DFT results

compound & space group & case & theory & remark & result \\
\hline
Hf1 N3 Ti1 Zr1 & P3m1, no. 156 & neutral vacant titanium site, 24-atom cell, from the pure elements & PET-OMat-S (machine-learned potential) & - & formation energy 2.87 eV \\
Co2Ni2Si7Ge & Fmm2 & neutral B interstitial, 24-atom cell, from the pure elements & SevenNet-0 (machine-learned potential) & - & formation energy 1.60 eV \\
In6 S1 Te5 & - & two-dimensional crystal & RPBE & doubtful: it includes the strain energy of another functional's geometry & formation energy -0.38 eV/atom \\
(110) ordered Zr$_{0.5}$Hf$_{0.5}$N surface & P4/mmm, no. 123 & 9.0 Å film & BLYP & doubtful: it includes the strain energy of another functional's geometry & surface energy 0.97 J/m2 \\
ScCu2 & I4/mmm & Pt substituting for Cu, 1 in 18 & DFT (PBE) & - & substitution energy -1.61 eV \\
(110) B2 iron monoaluminide surface & - & 4.0 Å film & DFT (PBE) & doubtful: it includes the strain energy of another functional's geometry & surface energy 1.73 J/m2 \\
Sr & - & (10-10) film, about 11 Å thick, with Mg for the outermost Sr & DFT (PBEsol) & - & work function 2.95 eV \\
(010) Cu1 Sn4 surface & Ccce, no. 68 & 6.0 Å film & PBE+D3(BJ) & - & density of states within about 0.2 eV of the Fermi level 0.553 states/eV per atom \\
Pt3 S5 Se1 & P3m1, no. 156 & neutral vacant sulfur site (site 3 of 5), 36-atom cell, from the pure elements & PBE+D3(BJ) & - & formation energy 2.12 eV \\
(10$\bar{1}$1) Co2 Cu1 Ni2 surface & R$\bar{3}$m, no. 166 & 6.4 Å film & DFT (PBEsol) & - & mean distance to the nearest neighbour 2.371 Å; distance between the film's outermost nuclei 5.554 Å; shortest distance between two atoms 2.333 Å \\
O4 Sn1 Ti1 & I$\bar{4}$m2, no. 119 & tin-site antimony, 1 in 5 & DFT-LDA & doubtful & mean distance from the doped site to its 6 nearest neighbours 1.980 Å \\
Bi$_{2}$O$_{2}$S (bismuth oxysulfide) & I4/mmm, no. 139 & (100) facet, 3.8 Å film & DFT (PBEsol) & - & ionization energy 5.02 eV \\
Sn3N4 & P31c & neutral N vacancy (site 2 of 4), 28-atom cell & DFT-LDA & doubtful & net spin moment of the cell 0.287 μB; largest spin moment on one atom 0.060 μB \\
(100) Ge1 Si5 surface & Imm2, no. 44 & 7.7 Å film, hydrogen-capped & DFT (PBEsol) & - & distance between the film's outermost nuclei other than H 5.810 Å; shortest distance between two atoms other than H 2.343 Å \\
paratellurite (tellurium dioxide) & - & (001) facet, 7.4 Å film & HSE06 hybrid DFT & - & electron affinity 2.33 eV \\
Co1 Ge3 Ni2 Si3 & Imm2, no. 44 & - & DFT (PBE) & - & formation energy -0.25 eV/atom \\